Computed values

Si(100)-(2×1), with one H on each dimer atom, band of the antisymmetric deformation of CH3 bonded to C (mixed with the scissor of CH2 bonded to C and N; antisymmetric deformation of CH3 bonded to N; 7 modes per cell) at the reacting site after the step Si-H* + Hf(NEtMe)4 → Si-Hf(NEtMe)3* + HNEtMe, 1.2 nm² cell / r2SCAN+rVV10 (remark: not checked against measurements; this method's intensities are noisy on Si and Ge, and weak ones by twofold or more; the product may have lower forms) / infrared intensity (per cell, field normal to the surface) 1.2 km/mol
amorphous SiO2 with 4.1 OH per nm², band of the bend of CH bonded to two C and Hf (mixed with the C-C stretch of CH bonded to two C and Hf; the 4th highest in wavenumber of 6 such; 2 modes per cell) at the reacting site after the step O-H* + O-Hf(C5H5)(NMe2)2* → (O)2Hf(C5H5)(NMe2)* + HNMe2 (earlier: HfCp(NMe2)3 binds at O-H and loses NMe2 as HNMe2), 1.5 nm² cell / r2SCAN+rVV10 (remark: not checked against measurements; one small patch, and a learned potential made the glass; the product may have lower forms) / infrared intensity (per cell, field normal to the surface) 33 km/mol